DFT results

Formula & Symmetry & System & Method & Remark & Result \\
\hline
alpha-gold monoselenide & - & electron carriers & r2SCAN+SOC & The undoped crystal's own electrons and holes change the coefficient by 10 μV/K or more up to 10²⁰ per cm³ at 300 K, up to 10²¹ at 600 K and up to 10²¹ at 900 K, and the second set's often at heavier doping and lower temperature too. Those values hang on the overlap, and on giving electrons and holes the same relaxation time. r2SCAN can close a real gap. HSE06 gives these bands no gap & thermoelectric power (TEP) at 900 K with doping of 1e+18 per cubic centimetre -21 μV/K; thermoelectric power (TEP) at 900 K with doping of 1e+19 per cubic centimetre -21 μV/K; thermoelectric power (TEP) at 900 K with doping of 1e+20 per cubic centimetre -23 μV/K; thermoelectric power (TEP) at 900 K with doping of 1e+21 per cubic centimetre -41 μV/K \\
Ca2ZnO3 & Cmc21 & electron carriers & r2SCAN+SOC & - & thermoelectric power (TEP) at 900 K with doping of 1e+18 per cubic centimetre -527 μV/K; thermoelectric power (TEP) at 900 K with doping of 1e+19 per cubic centimetre -330 μV/K; thermoelectric power (TEP) at 900 K with doping of 1e+20 per cubic centimetre -150 μV/K \\
ordered AgIn0.5Al0.5Se2 & I-4 & p-type transport & HSE06+SOC & - & thermoelectric power (TEP) at 900 K with doping of 1e+18 per cubic centimetre 730 μV/K; thermoelectric power (TEP) at 900 K with doping of 1e+19 per cubic centimetre 532 μV/K; thermoelectric power (TEP) at 900 K with doping of 1e+20 per cubic centimetre 338 μV/K; thermoelectric power (TEP) at 900 K with doping of 1e+21 per cubic centimetre 162 μV/K \\
AgZn2AlTe4 & I-42m & p-type transport & r2SCAN+SOC & - & thermoelectric power (TEP) at 900 K with doping of 1e+18 per cubic centimetre 633 μV/K; thermoelectric power (TEP) at 900 K with doping of 1e+19 per cubic centimetre 436 μV/K; thermoelectric power (TEP) at 900 K with doping of 1e+20 per cubic centimetre 247 μV/K; thermoelectric power (TEP) at 900 K with doping of 1e+21 per cubic centimetre 101 μV/K \\
ordered In0.5Al0.5Sb & P-4m2 & p-type transport & HSE06+SOC & - & thermoelectric power (TEP) at 900 K with doping of 1e+18 per cubic centimetre 566 μV/K; thermoelectric power (TEP) at 900 K with doping of 1e+19 per cubic centimetre 377 μV/K; thermoelectric power (TEP) at 900 K with doping of 1e+20 per cubic centimetre 199 μV/K; thermoelectric power (TEP) at 900 K with doping of 1e+21 per cubic centimetre 78 μV/K \\
Cd2P3I & C2/c & electrons & HSE06+SOC & - & thermoelectric power (TEP) at 900 K with doping of 1e+18 per cubic centimetre -559 μV/K; thermoelectric power (TEP) at 900 K with doping of 1e+19 per cubic centimetre -363 μV/K; thermoelectric power (TEP) at 900 K with doping of 1e+20 per cubic centimetre -186 μV/K; thermoelectric power (TEP) at 900 K with doping of 1e+21 per cubic centimetre -94 μV/K \\
AgInGeS4 & I-4 & holes & r2SCAN+SOC & - & thermoelectric power (TEP) at 900 K with doping of 1e+18 per cubic centimetre 825 μV/K; thermoelectric power (TEP) at 900 K with doping of 1e+19 per cubic centimetre 627 μV/K; thermoelectric power (TEP) at 900 K with doping of 1e+20 per cubic centimetre 428 μV/K; thermoelectric power (TEP) at 900 K with doping of 1e+21 per cubic centimetre 230 μV/K \\
BaSr3Bi4O12 & P1 & electrons & HSE06+SOC & - & thermoelectric power (TEP) at 900 K with doping of 1e+18 per cubic centimetre -508 μV/K; thermoelectric power (TEP) at 900 K with doping of 1e+19 per cubic centimetre -359 μV/K; thermoelectric power (TEP) at 900 K with doping of 1e+20 per cubic centimetre -194 μV/K; thermoelectric power (TEP) at 900 K with doping of 1e+21 per cubic centimetre -85 μV/K \\